Computed values

compound & system & theory & remark & result \\
\hline
gas-phase reaction WF5Cl → WF5 + Cl & - & a collision-limit estimate on ωB97M-V//PBE0-D3(BJ) & not checked against measurements & common logarithm of an upper bound on the high-pressure-limit rate constant in s⁻¹ at 200 °C -15.6; common logarithm of an upper bound on the high-pressure-limit rate constant in s⁻¹ at 300 °C -9.8; common logarithm of an upper bound on the high-pressure-limit rate constant in s⁻¹ at 400 °C -5.7 \\
the reaction SiI* + H* → HI* + Si* on Ni/Si-terminated NiSi(010) (axes b < a < c) & - & r²SCAN+rVV10//rev-vdW-DF2 & not checked against measurements & reaction energy at infinite separation of the adsorbed species 1.61 eV \\
amorphous In-Zn oxide (In:Zn = 1:3) & O atom (bonded to 4 Zn at 1.93 to 2.03 Å), defect-free, quenched sample 3 & r²SCAN with semicore states & such values missed their lab check; a learned potential made the glass & ¹⁷O quadrupolar coupling constant C_Q 2.66 MHz \\
polar orthorhombic (Pca21) Hf0.5Zr0.5O2 with Y on 6.25% of the cation sites and compensating vacancies on 1.56% of the O sites & (111) film at -1% biaxial strain, one quasi-random Hf15Zr15Y2O63 cell, uniform polarization reversal with oxygen crossing the cation planes, through Pbcm & r²SCAN+rVV10 & not checked against measurements & ferroelectric switching barrier 141.9 meV per formula unit; relative energy of the reversed state (initial state = 0, dopants not redistributed) 6.5 meV per formula unit; half of the polarisation reversal 2P_s along the c-axis 65.8 μC cm⁻²; out-of-plane spontaneous polarization 38.7 μC cm⁻² \\